Calculated properties

Ba2Pd5Au12 (R-3m); r2SCAN; unscreened plasma energy of the conduction electrons: 3.87 eV; minimum principal-axis bare plasma energy ħω_p,min: 3.49 eV; quasi-static Q_LSPR (−ε_1/ε_2) at 633 nm: 0.07; solar energy absorption of an opaque layer: 43 %; luminous transmittance T_lum for a 10 nm thin film: 28 %; spectral width of the hyperbolic regime: 0.00 eV
YAg (Pm-3m); r2SCAN; unscreened plasma energy of the conduction electrons: 5.09 eV; lowest plasmon energy: 11.40 eV; quasi-static Q_LSPR (−ε_1/ε_2) at 633 nm: 0.58; solar energy absorption of an opaque layer: 38 %; luminous transmittance T_lum for a 10 nm thin film: 54 %; mean imaginary part of the interband dielectric function from 800 to 2500 nm: 28